formula  case  functional  remark  isotropic C-13 hyperfine coupling of the atom with the most spin (charge state 0) [MHz]
Si vacancy close to the SiO₂/4H-SiC interface, SiO₂ covering both polar faces of the 4H-SiC  5.8 Å into the 4H-SiC from interface 1, the Si face, (0001), of 4H-SiC against SiO2, at a site bonded to 4 C  HSE  one site in one model; the defect moves or rebonds away from this site; this method missed its lab check  56.9